{"formula": "Si(I)–Si(II)–O migration path of As at the Si(001)–SiO2 boundary (thick rough structure A, entry 16, Si–Si = 2.37 Å, Si–O–Si = 136°)", "xc": "PET-MAD (a learned potential)", "hopping barrier [eV]": 1.92}
{"formula": "B for Si in the film (site 4, with 3 Ti, 1 Ge and 2 Si as neighbours) at a contact of amorphous Ti0.50(Si,Ge)0.50 on Si0.5Ge0.5, wide sample 9", "xc": "r2SCAN (our DFT code, unrelaxed)", "E_seg relative to the bulk [eV]": -0.16, "ΔSBH for electrons [eV]": 0.039}
{"formula": "O-doped Cu Σ11(113) GB (interstitial site 1)", "xc": "r2SCAN", "E_seg per defect [eV]": -0.63, "excess volume per unit area [Å]": 0.600}
{"formula": "As for Ge in plane 4 (site 3, with 1 Ge and 3 Si as neighbours) at a contact of amorphous Ti0.50(Si,Ge)0.50 on Si0.5Ge0.5, sample 2", "xc": "HSE06 with spin–orbit coupling", "E_seg relative to the bulk [eV]": -0.53, "ΔSBH for electrons [eV]": -0.479}
{"formula": "chemisorbed oxygen on Ru/Os(0001) capped with one monolayer of Os (-1.3% strain)", "xc": "r2SCAN (VASP, four layers)", "E_ads(O) at 1/4 ML [eV]": -2.64, "ω⊥ of adsorbed O at θ = 1/4 ML [1/cm]": 534}
{"formula": "W Σ11(332) GB + B_i (site 2) + C_i (site 3) + Si_W (loose site)", "xc": "r2SCAN", "excess volume per unit area [Å]": 1.22, "specific resistance AR [fΩ m²]": 2.078}
{"formula": "chemisorbed oxygen on Ir(111)", "xc": "r2SCAN (VASP, four layers)", "E_ads(O) at 1/4 ML [eV]": -1.69, "ΔΦ at 1/4 ML [eV]": 0.21}
{"formula": "In at film void site 3 (neighbors Ti ×2, Ge ×8) in a-Ti0.50Ge0.50/Ge contact stack sample #2", "xc": "HSE06 with spin–orbit coupling", "E_seg relative to the bulk [eV]": -0.18, "ΔSBH for electrons [eV]": -0.067}
{"formula": "Σ13(510) boundary of W with S occupying interstitial position 1", "xc": "r2SCAN", "excess volume per unit area [Å]": 0.567, "specific resistance AR [fΩ m²]": 1.406}
{"formula": "O-covered Zr(0001) prepared by dosing 34.5 L of O2 at 450 K", "xc": "r2SCAN (VASP)", "differential adsorption energy ΔE_diff of the last O adatoms [eV]": -6.12, "mean ΔE_ads per adsorbed O atom [eV]": -6.21}
{"formula": "As in a void of the film (site 3, with 1 Hf and 5 Si as neighbours) at a contact of amorphous Hf0.50Si0.50 on Si, sample 4", "xc": "HSE06 with spin–orbit coupling", "E_seg relative to the bulk [eV]": -1.11, "ΔSBH for electrons [eV]": -0.164}
{"formula": "reaction in which AlH inserts into the bond between H3Si and OH", "xc": "ωB97M-V (PySCF)", "precursor complex binding energy [kJ mol⁻¹]": 44.31}
{"formula": "Mo Σ11(332) GB + Mo vacancy (largest-volume site)", "xc": "r2SCAN (our DFT code, on a learned potential's structure, grain ang: 15, mesh ang: 48, relaxed ang: 10)", "E_seg per defect [eV]": -3.09}
{"formula": "N-decorated Σ7(123) GB in W (interstitial position 1)", "xc": "r2SCAN (CP2K, on a learned potential's structure, f shell: True, mesh ang: 28, transmission mesh ang: 130)", "specific resistance AR [fΩ m²]": 1.284}
{"formula": "oxygen on a monolayer of Rh on Ru(0001), after 100 L of O2 at 300 K", "xc": "the mean of r2SCAN and BEEF-vdW", "differential adsorption energy ΔE_diff of the last O adatoms [eV]": -1.68, "mean ΔE_ads per adsorbed O atom [eV]": -1.76}
{"formula": "a Σ5(310) grain boundary in Cu with S for its roomy atom", "xc": "r2SCAN (our DFT code, on a learned potential's structure)", "specific resistance AR [fΩ m²]": 0.903}